Calculated properties

We ran HSE06 on r²SCAN geometries on cadmium on the zinc sublattice at a threading mixed dislocation with b = 1/3⟨11-23⟩ in hexagonal zinc(II) oxide (space group P6₃mc) (b = (1/3)⟨11-23⟩, u = [0001], gliding on (11̄00), lowest-energy core of those found, linear defect density 1/(10.4 Å)) (remark: the same calculation in r2SCAN missed its lab check in Si; may not be converged with the cell's size) and found that its dislocation binding energy for a Fermi level 0.14 eV above the valence band maximum, positive if attractive is 0.58 eV and its dislocation binding energy for a Fermi level 2.45 eV above the valence band maximum, positive if attractive is 0.58 eV.
We ran HSE06 on r²SCAN geometries on Lomer edge dislocation with an Na interstitial in cubic germanium (space group Fd3̄m) (Burgers vector 1/2⟨110⟩, line along ⟨110⟩, glide plane (001), core structure: 5/7 ring, one defect per 16.1 Å of line) (remark: the same calculation in r2SCAN missed its lab check in Si; an electronic state is unsure; the crystal between the cell's cores is strongly sheared) and found that its segregation energy to the dislocation for charge state +1, sign chosen so that positive means attraction is 1.30 eV.